1. orthorhombic Ti3Zr2Ge4 (Pnma, no. 62), (021) face: DFT-r2SCAN vacuum work function 4.01 eV
2. monoclinic Zr2CsBr9 (P2/c, no. 13): G0W0 from r2SCAN min. Eg^dir (G0W0, r2SCAN start) 4.94 eV, direct QP gap minus fundamental QP gap (G_0W_0 from r2SCAN) 0.09 eV
3. tetragonal Al47RhSc16 (I4/mmm, no. 139), (110) face: DFT-r2SCAN surface energy γ 1.47 J/m^2
4. MnN (P63/mmc): DFT-r2SCAN formation enthalpy -0.58 eV/atom